Computed values

TASK run on a Ga dangling bond (backed by three N) with Ge in place of the Ga near the interface of SiO2 on the polar faces of Al0.25Ga0.75N, 0.6 Å into the Al0.25Ga0.75N from interface 1, the metal face, (0001), of Al0.25Ga0.75N against SiO2 (remark: one site in one model; shallow levels aren't counted; includes a wider rearrangement of the stack; the carrier is trapped on other atoms nearby) finished: equilibrium trap charge state with the Fermi level at Ev of Al0.25Ga0.75N = 2 e, stable defect charge state at EF = EC of Al0.25Ga0.75N = -1 e